{"formula": "AgCoRuF6", "sg": "P-31c", "xc": "r²SCAN+U", "formation energy per atom [eV/atom]": -1.85}
{"formula": "TiZr₆Hf", "sg": "No. 38", "xc": "r2SCAN", "absorptive part of the interband relative permittivity at 0.5 eV": 40, "absorptive part of the interband relative permittivity at 0.75 eV": 57, "absorptive part of the interband relative permittivity at 1 eV": 45, "absorptive part of the interband relative permittivity at 1.25 eV": 41, "absorptive part of the interband relative permittivity at 1.5 eV": 34, "absorptive part of the interband relative permittivity at 2 eV": 28}